CdI2-type silicon disulfide, pressure: 4 GPa; r2SCAN+D3(BJ); hole effective mass mh* harmonically averaged over directions: 0.533 m_e